Computed values

a bilayer of α-In2Se3-type Al2Te3 (fourfold side down) on α-In2Se3-type Al2Te3 (fourfold side up) in AcBbA AcCbA stacking, sites lettered from the bottom, anions in capitals by DFT (LDA) (remark: not checked against measurements) → energy relative to AcBbA BaAcB stacking 72.96 meV per unit cell, perpendicular distance between facing atomic planes of neighbouring layers 4.201 Å